First-principles data

We ran SevenNet-0+D3(BJ) (machine-learned potential) on CdRb2F2I2 in I4/mmm (biaxial ε∥ = -0.5%, (001) plane) and found that its strain energy per atom is 0.265 meV atom⁻¹ and its mean in-plane normal stress in the tension-positive convention is -0.303 GPa.
We ran HSE06 on AlInAsSb in Pmm2 (-1.2% [010] uniaxial strain) and found that its calculated bandgap energy is 0.8 eV.
We ran HLE17 on Mg5STe4 in R3m and found that its direction-averaged hole mass mh (harmonic mean) is 0.657 m₀.
When lanthanum scandium indium nitride (LaSc3InN5) in Imm2 is calculated with PBEsol, the frequency of the lowest Γ-point optical mode (negative values denote imaginary frequencies) is 40.60 cm-1.